Relaxed structures from a DFT study of the aqueous equilibrium [Ce(C6H5O7)(H2O)5]⁺ ⇌ [Ce(C6H5O7)(OH)(H2O)4] + H⁺; ligand, in any protonation state: citrate

They can include metastable forms and fragments. Learned potentials proposed many of the starting structures.

A dissolved species (6 C, 1 Ce, 15 H and 12 O atoms, charge +1, singlet), relaxed in B3LYP-D4 in a continuum of water:
34
pbc="F F F"
Ce -0.448 -1.202 1.41
O 0.148 -0.031 -0.258
C 0.151 1.369 -0.338
C 1.384 1.846 -1.109
C 2.7 1.433 -0.504
O 2.875 1.078 0.651
O 3.707 1.537 -1.368
C -1.161 1.865 -1.045
C -1.69 0.798 -1.966
O -1.114 0.773 -3.16
O -2.562 -0.001 -1.644
C 0.095 1.936 1.11
O -0.274 1.073 1.99
O 0.332 3.127 1.331
H 1.392 2.947 -1.157
H 1.341 1.487 -2.147
H -0.966 2.79 -1.602
H -1.94 2.054 -0.297
O -1.552 -2.524 -0.486
O -1.102 -2.157 3.171
O 1.831 -0.808 2.361
O -2.811 -0.321 1.138
O 1.028 -3.111 0.625
H 4.548 1.308 -0.925
H -1.476 0.038 -3.692
H -1.982 -1.875 -1.074
H -2.259 -3.127 -0.204
H -1.191 -3.127 3.187
H 2.259 -0.131 1.79
H 2.442 -1.562 2.396
H -2.917 -0.135 0.177
H -3.494 -0.974 1.356
H 1.972 -2.911 0.516
H 0.733 -3.462 -0.231

A dissolved species (6 C, 1 Ce, 17 H and 13 O atoms, charge +1, singlet), relaxed in B3LYP-D4 in a continuum of water:
37
pbc="F F F"
Ce -0.108 1.313 -0.71
O 0.746 -0.247 0.5
C 0.507 -0.901 1.707
C 0.11 0.093 2.82
C -1.119 0.94 2.504
O -1.222 1.424 1.315
O -1.952 1.166 3.395
C -0.589 -1.988 1.53
C -0.353 -2.784 0.276
O 0.604 -3.694 0.395
O -0.951 -2.6 -0.778
C 1.84 -1.564 2.146
O 1.963 -2.246 3.144
O 2.858 -1.299 1.343
H 0.949 0.794 2.966
H -0.054 -0.443 3.762
H -0.593 -2.652 2.405
H -1.565 -1.498 1.441
O 0.341 -0.572 -2.483
O 0.882 3.027 0.029
O -2.2 -0.131 -0.99
O 2.29 1.227 -1.663
O -2.088 2.933 -1.051
O -0.114 2.366 -3.047
H 0.752 -4.147 -0.458
H 2.492 -0.739 0.613
H -0.173 -0.446 -3.296
H 0.029 -1.417 -2.111
H 1.544 3.519 -0.483
H -2.589 -0.043 -1.874
H -1.909 -1.07 -0.922
H 2.413 0.353 -2.069
H 2.991 1.311 -0.997
H -2.62 2.795 -1.852
H -2.715 2.858 -0.313
H 0.552 2.006 -3.655
H -0.95 2.357 -3.54

A dissolved species (6 C, 1 Ce, 13 H and 11 O atoms, charge +1, singlet), relaxed in B3LYP-D4 in a continuum of water:
31
pbc="F F F"
Ce -0.593 -1.577 -0.551
O -0.382 0.4 0.169
C 0.854 1.072 0.176
C 0.893 2.069 1.336
C 0.758 1.435 2.697
O 0.8 0.239 2.938
O 0.607 2.344 3.658
C 1.027 1.833 -1.154
C 0.881 0.978 -2.385
O 1.235 1.603 -3.492
O 0.465 -0.179 -2.408
C 2.002 0.02 0.296
O 1.644 -1.184 0.019
O 3.149 0.373 0.583
H 0.088 2.809 1.215
H 1.84 2.632 1.329
H 0.251 2.615 -1.223
H 1.998 2.348 -1.199
O -2.447 -0.713 -2.045
O -0.176 -3.425 -1.467
O -2.839 -2.476 0.24
O -0.312 -2.12 1.896
H 0.546 1.902 4.527
H 1.094 1.027 -4.27
H -2.144 -0.131 -2.761
H -3.015 -1.378 -2.468
H -0.886 -3.99 -1.818
H -3.483 -1.807 0.526
H -2.813 -3.132 0.955
H -1.137 -2.268 2.386
H 0.096 -1.32 2.296

A dissolved species (6 C, 1 Ce, 13 H and 11 O atoms, charge +1, singlet), relaxed in B3LYP-D4 in a continuum of water:
31
pbc="F F F"
Ce -0.515 -1.629 -0.545
O -0.402 0.375 0.127
C 0.805 1.097 0.143
C 0.779 2.124 1.278
C 0.66 1.524 2.655
O 0.726 0.336 2.93
O 0.49 2.455 3.592
C 0.975 1.833 -1.201
C 0.886 0.943 -2.412
O 1.214 1.562 -3.531
O 0.539 -0.237 -2.411
C 1.992 0.097 0.316
O 1.688 -1.13 0.078
O 3.118 0.507 0.608
H -0.062 2.817 1.129
H 1.695 2.737 1.266
H 0.172 2.584 -1.303
H 1.927 2.383 -1.242
O -2.253 -1.074 -2.283
O 0.04 -3.55 -1.206
O -2.75 -2.561 0.231
O -0.29 -2.057 1.922
H 0.437 2.034 4.472
H 1.113 0.962 -4.296
H -3.183 -1.158 -2.017
H -2.176 -0.206 -2.713
H -0.549 -4.062 -1.786
H -2.687 -3.325 0.828
H -3.337 -1.931 0.68
H 0.077 -1.231 2.31
H -1.129 -2.218 2.382

A dissolved species (6 C, 1 Ce, 15 H and 12 O atoms, charge +1, singlet), relaxed in B3LYP-D4 in a continuum of water:
34
pbc="F F F"
Ce 0.272 1.347 -0.457
O -0.727 -0.288 0.594
C -0.526 -1.638 0.25
C -1.539 -2.059 -0.829
C -1.549 -1.184 -2.053
O -0.993 -0.094 -2.158
O -2.256 -1.695 -3.046
C -0.715 -2.534 1.492
C 0.093 -2.121 2.707
O 0.197 -0.812 2.927
O 0.593 -2.918 3.482
C 0.918 -1.787 -0.326
O 1.457 -0.675 -0.684
O 1.443 -2.897 -0.441
H -2.555 -2.009 -0.402
H -1.379 -3.101 -1.141
H -0.487 -3.579 1.254
H -1.775 -2.479 1.792
O 1.39 1.598 -2.727
O 1.763 3.432 -0.481
O 2.01 1.273 1.468
O -1.311 2.593 -1.073
O -0.472 2.558 1.658
H -1.506 3.467 -0.697
H 2.918 1.231 1.127
H -0.086 2.214 2.48
H 1.718 3.943 0.343
H 1.207 0.857 -3.327
H -2.269 -1.079 -3.806
H -1.432 2.565 1.801
H 1.557 4.064 -1.189
H 1.903 0.469 2.004
H 2.358 1.668 -2.691
H -0.22 -0.331 2.149

A dissolved species (6 C, 1 Ce, 13 H and 11 O atoms, charge +1, singlet), relaxed in B3LYP-D4 in a continuum of water:
31
pbc="F F F"
Ce 1.321 1.197 0.898
O -0.023 -0.169 -0.762
C -1.406 -0.279 -0.384
C -2.131 0.986 -0.859
C -1.599 2.337 -0.39
O -0.414 2.387 0.14
O -2.289 3.345 -0.558
C -2.035 -1.512 -1.047
C -1.315 -2.792 -0.707
O -2.082 -3.869 -0.773
O -0.123 -2.84 -0.425
C -1.488 -0.388 1.168
O -0.461 0.064 1.801
O -2.493 -0.854 1.704
H -2.092 1.007 -1.961
H -3.192 0.924 -0.58
H -1.978 -1.396 -2.143
H -3.095 -1.591 -0.781
O 2.119 1.848 -1.391
O 2.145 -1.117 1.302
O 1.547 2.297 2.643
O 3.833 1.37 0.977
H 0.351 -1.079 -0.734
H -1.552 -4.671 -0.595
H 1.53 1.556 -2.107
H 3.013 1.571 -1.652
H 2.979 -1.359 0.865
H 1.519 -1.836 1.107
H 0.829 2.811 3.052
H 4.245 1.223 1.844
H 4.338 0.828 0.349

A dissolved species (6 C, 1 Ce, 17 H and 13 O atoms, charge +1, singlet), relaxed in B3LYP-D4 in a continuum of water:
37
pbc="F F F"
Ce -1.418 0.63 0.006
O 0.311 -0.549 0.504
C 1.628 -0.306 0.128
C 2.261 0.735 1.077
C 1.508 2.061 1.208
O 0.323 2.161 0.724
O 2.08 2.996 1.799
C 2.424 -1.617 0.17
C 1.87 -2.673 -0.754
O 1.057 -2.474 -1.643
O 2.386 -3.876 -0.517
C 1.606 0.284 -1.292
O 0.577 0.734 -1.772
O 2.772 0.317 -1.906
H 2.294 0.282 2.081
H 3.3 0.952 0.789
H 2.417 -2.006 1.199
H 3.48 -1.457 -0.101
O -3.544 0.487 -0.06
O -2.086 -1.588 1.24
O -2.187 3.095 0.482
O -1.522 -1.198 -1.775
O -1.894 1.887 -2.183
O -1.738 0.901 2.516
H 2.023 -4.525 -1.152
H 2.689 0.749 -2.779
H -4.082 0.269 0.719
H -1.363 -2.227 1.132
H -2.872 -2.019 0.87
H -2.87 3.174 1.166
H -1.371 3.44 0.884
H -2.188 -1.876 -1.58
H -0.659 -1.662 -1.755
H -2.834 2.09 -2.312
H -1.62 1.405 -2.98
H -1.754 0.025 2.934
H -1.005 1.381 2.934

A dissolved species (6 C, 1 Ce, 15 H and 12 O atoms, charge +1, singlet), relaxed in B3LYP-D4 in a continuum of water:
34
pbc="F F F"
Ce -0.929 -0.124 -1.085
O 0.686 -0.538 0.326
C 0.628 -0.148 1.676
C 1.19 1.275 1.844
C 0.509 2.326 1.006
O -0.268 2.095 0.086
O 0.794 3.591 1.274
C 1.465 -1.11 2.545
C 1.153 -2.583 2.369
O 0.838 -2.982 1.141
O 1.225 -3.391 3.28
C -0.872 -0.158 2.114
O -1.701 -0.205 1.132
O -1.182 -0.096 3.306
H 1.157 1.585 2.9
H 2.252 1.275 1.546
H 2.525 -0.985 2.264
H 1.37 -0.854 3.606
O 0.703 1.283 -2.462
O -1.819 0.069 -3.511
O 0.575 -1.76 -2.308
O -2.141 -1.827 -1.285
O -2.968 1.389 -1.07
H 1.399 3.682 2.033
H 0.781 -2.175 0.548
H 1.205 0.818 -3.15
H 1.361 1.76 -1.932
H -2.064 -0.776 -3.921
H -1.217 0.497 -4.14
H 0.243 -2.066 -3.168
H 1.479 -1.449 -2.474
H -2.3 -2.331 -2.099
H -3.171 1.775 -1.937
H -2.909 2.139 -0.455

A dissolved species (6 C, 1 Ce, 15 H and 12 O atoms, charge +1, singlet), relaxed in B3LYP-D4 in a continuum of water:
34
pbc="F F F"
Ce -0.333 -0.477 1.705
O 0.448 -0.138 -0.263
C 0.007 0.816 -1.189
C -0.762 0.115 -2.35
C -1.81 -0.821 -1.804
O -2.852 -0.435 -1.298
O -1.555 -2.132 -1.825
C 1.192 1.557 -1.825
C 2.028 2.404 -0.899
O 1.718 2.737 0.232
O 3.181 2.848 -1.397
C -0.951 1.806 -0.453
O -1.249 1.46 0.749
O -1.375 2.81 -1.032
H -1.26 0.873 -2.969
H -0.037 -0.431 -2.969
H 0.827 2.231 -2.619
H 1.849 0.824 -2.319
O 1.082 1.404 2.515
O 1.892 -1.586 2.195
O -2.804 -0.915 1.458
O -0.748 -0.683 3.767
O -0.629 -2.882 0.972
H -0.705 -2.333 -2.257
H 3.337 2.533 -2.306
H 1.352 1.923 1.722
H 1.902 1.143 2.963
H 1.864 -2.359 2.782
H 2.404 -1.865 1.419
H -3.037 -0.846 0.507
H -3.104 -1.792 1.743
H -1.035 -1.553 4.096
H 0.213 -3.351 0.856
H -1.05 -2.886 0.093

A dissolved species (6 C, 1 Ce, 19 H and 14 O atoms, charge +1, singlet), relaxed in B3LYP-D4 in a continuum of water:
40
pbc="F F F"
Ce -2.297 -0.328 0.314
O 3.083 1.743 -0.294
C 2.253 0.622 -0.527
C 2.225 0.347 -2.062
C 1.262 -0.713 -2.527
O 1.707 -1.951 -2.363
O 0.169 -0.477 -3.029
C 2.774 -0.597 0.262
C 2.848 -0.32 1.743
O 1.892 0.001 2.433
O 4.068 -0.465 2.25
C 0.822 0.992 -0.079
O 0.004 0.017 -0.107
O 0.544 2.163 0.234
H 3.242 0.058 -2.364
H 1.954 1.288 -2.558
H 2.1 -1.454 0.125
H 3.765 -0.872 -0.12
O -2.539 -2.273 1.128
O -1.97 1.053 -1.936
O -0.908 -0.248 2.539
O -1.886 -1.872 -1.674
O -4.23 -0.091 -0.532
O -2.047 2.14 0.856
O -3.851 0.208 2.314
H -4.273 1.081 2.264
H -2.187 2.337 1.795
H -4.332 0.348 -1.393
H -1.876 -2.637 1.737
H -1.138 0.759 -2.359
H 0.06 -0.167 2.4
H -1.191 -1.55 -2.285
H 3.988 1.531 -0.575
H -1.834 1.991 -1.731
H 4.051 -0.294 3.212
H 1.036 -2.594 -2.667
H -1.597 -2.752 -1.385
H -3.464 0.161 3.203
H -1.15 0.522 3.077
H -1.075 2.292 0.681

A dissolved species (6 C, 1 Ce, 15 H and 12 O atoms, charge +1, singlet), relaxed in B3LYP-D4 in a continuum of water:
34
pbc="F F F"
Ce 1.294 -0.718 0.55
O -0.109 0.77 -0.081
C -1.485 0.546 -0.195
C -2.182 0.916 1.133
C -1.601 0.257 2.354
O -0.537 -0.349 2.404
O -2.36 0.412 3.428
C -2.093 1.413 -1.302
C -1.601 1.122 -2.695
O -0.829 0.232 -3.016
O -2.127 1.953 -3.592
C -1.713 -0.974 -0.47
O -0.691 -1.714 -0.213
O -2.809 -1.388 -0.857
H -3.259 0.699 1.093
H -2.086 2.004 1.293
H -3.189 1.308 -1.316
H -1.889 2.474 -1.085
O 2.118 -2.966 -0.396
O 2.094 1.254 1.917
O 1.81 -1.898 2.241
O 3.746 -0.283 -0.002
O 1.545 -0.74 -2.022
H -1.934 0.001 4.206
H -1.797 1.732 -4.484
H 2.857 -3.396 0.064
H 2.391 -2.881 -1.324
H 1.373 1.71 2.38
H 2.747 1.04 2.603
H 1.314 -1.812 3.071
H 4.089 -0.834 -0.725
H 3.968 0.63 -0.246
H 2.241 -0.142 -2.336
H 0.702 -0.379 -2.376
